Calculated properties

the gas-phase dissociation GaMe2(NiPr2)⁻ → GaMe2⁻ + NiPr2; ωB97M-V//ωB97X-D3(BJ) (remark: not checked against measurements; the ion is at best metastable); E_diss at 0 K: 2.13 eV
reaction BCl₂(OH₂)⁺(g) → BCl(OH₂)⁺(g) + Cl(g); ωB97M-V//ωB97X-D3(BJ) (remark: not checked against measurements); E_diss at 0 K: 5.46 eV
the gas-phase dissociation SiH2Me⁺ → SiHMe⁺ + H; ωB97M-V//ωB97X-D3(BJ) (remark: not checked against measurements); E_diss at 0 K: 3.85 eV
gas-phase fragmentation [GeH₄]⁺ (rearranged structure) → [GeH₃]⁺ + H; ωB97M-V//ωB97X-D3(BJ) (remark: not checked against measurements); E_diss at 0 K: 1.25 eV
gas-phase dissociation HfEtCl2⁺ (rearranged) → HfEtCl⁺ (rearranged) + Cl; ωB97M-V//ωB97X-D3(BJ) (remark: not checked against measurements); E_diss at 0 K: 5.11 eV
gas-phase fragmentation [CBrI₃]⁺ (rearranged structure) → [CI₃]⁺ + Br; ωB97M-V//ωB97X-D3(BJ) (remark: not checked against measurements); E_diss at 0 K: 0.61 eV
GeCl(OH)⁻(g) → Ge(OH)(g) + Cl⁻(g); ωB97M-V//ωB97X-D3(BJ) (remark: not checked against measurements); E_diss at 0 K: 1.46 eV
gas-phase dissociation NiCp(OH)⁻ → Ni(OH) + Cp⁻; ωB97M-V//ωB97X-D3(BJ) (remark: not checked against measurements; the double hybrid and the other functionals disagree); E_diss at 0 K: 2.70 eV